compound & space group & case & functional & remark & result \\
\hline
ordered Mg$_{0.2}$Zn$_{0.8}$Se$_{0.8}$Te$_{0.2}$ (100) surface & Imm2 & 8.2 Å film & LDA & - & electron affinity 3.82 eV \\
PdK$_{5}$O$_{2}$Br & P4/mmm & neutral point defect K$_{i}$, 36-atom cell, from the pure elements & r2SCAN+rVV10 & - & formation energy 0.74 eV \\
BiSc$_{2}$O$_{2}$ & I4/mmm & - & OFR2 & - & density of states within about 0.4 eV of the Fermi level 0.124 states/eV per atom \\
HfCa$_{6}$Se$_{6}$S$_{2}$ & I4/mmm & - & PBEsol & - & longitudinal speed of sound in a polycrystal 4.651 km/s; transverse speed of sound in a polycrystal 2.756 km/s; elastic Debye temperature 308.1 K \\
In2TaNbO8 & P2 & - & MACE-MPA-0 (machine-learned potential) & - & shear modulus (Hill average) 63.08 GPa; Young's modulus (Hill average) 167.3 GPa; highest zone-centre vibration of the computed cell 769.1 cm⁻¹; energy of mixing from InNbO4 and InTaO4 in the P2/c structure -0.234 meV/atom; Poisson's ratio (Hill average) 0.326; longitudinal speed of sound in a polycrystal 5.934 km/s \\
In4Se3S & P63mc & - & HSE06+D3(BJ) & - & calculated widest gap near the Fermi level 1.275 eV; calculated gap between filled and empty levels 1.275 eV \\
Al$_{3}$CuY$_{3}$Ge$_{2}$ & P31m & - & PBEsol & - & density of states within about 0.4 eV of the Fermi level 0.419 states/eV per atom \\
Bi$_{2}$MgBa$_{2}$ & Ibam & - & r2SCAN & - & formation energy -1.03 eV/atom \\
Nb2Mo3S7Se3 & Cm & sheet, 1 layer & optB88-vdW & doubtful & ionization potential 6.18 eV \\
Zr4NbCN4 & Cm & neutral N interstitial, 30-atom cell, from the pure elements & r2SCAN+SOC & doubtful: it includes the strain energy of another functional's geometry & formation energy 2.37 eV \\
Zn$_{2}$HgS$_{3}$ & R3m & point defect Cu$_{Zn}$ (site 1 of 2), 1 in 8 & TASK & doubtful: the moment doesn't fit the electron count, so bands are partly filled on this k-mesh & net spin moment of the cell 0.730 μB; largest spin moment on one atom 0.267 μB \\
ordered Ga$_{0.25}$Al$_{0.75}$Sb$_{0.25}$P$_{0.25}$As$_{0.5}$ & Amm2 & - & AM05 & - & calculated band gap 0.78 eV \\